{"compound": "a-InGaZnO4 obtained at a quenching rate of 270 K ps⁻¹", "system": "O atom (bonded to 2 In and 1 Zn; 2.87 Å from the defect) at an O vacancy holding one H (charge +1; as H on metal; the missing O was bonded to 1 In, 1 Ga and 2 Zn; nearest metals Ga at 1.9 Å, Zn at 2.4 Å, Zn at 2.5 Å, In at 2.8 Å and Ga at 3.3 Å)", "method": "HSE06 on r2SCAN geometries", "remark": "such values missed their lab check; a learned potential made the glass", "NQCC C_Q for ¹⁷O [MHz]": 4.53}
{"compound": "amorphous In-Ga-Zn-O (In:Ga:Zn = 10:1:1)", "system": "O atom (bonded to 4 In at 2.19 to 2.25 Å), defect-free, melt-quenched sample 4", "method": "LAK on r2SCAN geometries", "remark": "such values missed their lab check; a learned potential made the glass", "NQCC C_Q for ¹⁷O [MHz]": -1.80}
{"compound": "amorphous In-Ga-Zn-O (In:Ga:Zn = 5:1:3)", "system": "O atom (bonded to 3 In and 1 Ga at 1.85 to 2.40 Å), defect-free, melt-quenched sample 1", "method": "r2SCAN meta-GGA", "remark": "such values missed their lab check; a learned potential made the glass", "NQCC C_Q for ¹⁷O [MHz]": 2.57, "asymmetry parameter η of the electric field gradient tensor": 0.24}
{"compound": "amorphous In-Ga-Zn-O (In:Ga:Zn = 3:1:2)", "system": "O atom (bonded to 2 In and 2 Zn; 3.98 Å from the defect) at interstitial H (charge -1; as H on metal; nearest metals Zn at 1.7 Å, In at 2.0 Å, Ga at 2.9 Å, Zn at 2.9 Å and Zn at 3.2 Å)", "method": "HSE06 on r2SCAN geometries", "remark": "such values missed their lab check; a learned potential made the glass; usually not the lowest form at this charge", "NQCC C_Q for ¹⁷O [MHz]": 2.00}
{"compound": "gallium zinc oxide (amorphous, 5 Ga per 1 Zn)", "system": "O atom (bonded to 2 Ga; 2.78 Å from the defect) at an O vacancy holding two H (charge +2; as one H on metal and a hydroxyl; the missing O was bonded to 3 Ga; nearest metals Ga at 1.8 Å, Ga at 1.9 Å, Ga at 2.2 Å, Ga at 3.4 Å and Ga at 3.7 Å)", "method": "HSE06 on r2SCAN geometries", "remark": "such values missed their lab check; a learned potential made the glass", "NQCC C_Q for ¹⁷O [MHz]": -5.64}
{"compound": "amorphous In-Ga-Zn-O (In:Ga:Zn = 1:4:1)", "system": "O atom (bonded to 1 In and 2 Ga; 3.60 Å from the defect) at interstitial H (charge -1; as H on metal; nearest metals Zn at 1.6 Å, Ga at 1.8 Å, Ga at 2.7 Å, Ga at 3.4 Å and Ga at 3.4 Å)", "method": "HSE06 on r2SCAN geometries", "remark": "such values missed their lab check; a learned potential made the glass; usually not the lowest form at this charge", "NQCC C_Q for ¹⁷O [MHz]": 4.13}
{"compound": "indium gallium oxide (amorphous, 1 In per 1 Ga)", "system": "O atom (bonded to 1 In and 2 Ga; 3.28 Å from the defect) at an O vacancy (charge +2; the missing O was bonded to 2 In and 1 Ga; nearest metals In at 2.1 Å, In at 2.7 Å, Ga at 3.0 Å, Ga at 3.1 Å and Ga at 3.2 Å)", "method": "HSE06 on r2SCAN geometries", "remark": "such values missed their lab check; a learned potential made the glass; includes a lasting rearrangement of the glass", "NQCC C_Q for ¹⁷O [MHz]": 6.51}
{"compound": "indium zinc oxide (amorphous, 1 In per 2 Zn)", "system": "O atom (bonded to 1 In and 3 Zn; 3.92 Å from the defect) at interstitial H (charge +1; as a hydroxyl; nearest metals Zn at 2.5 Å, Zn at 2.5 Å, In at 2.7 Å, In at 2.9 Å and Zn at 3.1 Å)", "method": "HSE06 on r2SCAN geometries", "remark": "such values missed their lab check; a learned potential made the glass; includes a lasting rearrangement of the glass", "NQCC C_Q for ¹⁷O [MHz]": 1.67}